First-principles data

* tetragonal lead titanium oxide: GGA-PBE energy relative to the Pm-3m structure -43.53 meV/atom
* Cr3Ge (space group Cmmm): WC (remark: doubtful: it includes the strain energy of another functional's geometry) energy relative to the Pm-3m structure 50.69 meV/atom
* strontium zirconium oxide (space group Cmcm): SevenNet-l3i5 (machine-learned potential) energy relative to the Pm-3m structure -47.03 meV/atom
* rhombohedral barium titanium oxide: r²SCAN energy relative to the Pm-3m structure -5.59 meV/atom
* rubidium fluoride (space group P6_3/mmc): RPBE energy relative to the Pm-3m structure -106.1 meV/atom
* yellow-phase caesium lead iodide: PBE+D3(BJ) (remark: doubtful: it includes the strain energy of another functional's geometry) energy relative to the Pm-3m structure -72.82 meV/atom
* lead hafnium oxide (space group I4/m): GGA-PBEsol (remark: doubtful: it includes the strain energy of another functional's geometry) energy relative to the Pm-3m structure 89.07 meV/atom
* cesium lead trichloride (space group Amm2): PBE+D3 energy relative to the Pm-3m structure -2.05 meV/atom
* Sb (space group Pm-3m), started as P21/m: WC (remark: doubtful: it includes the strain energy of another functional's geometry) energy relative to the Pm-3m structure -12.38 meV/atom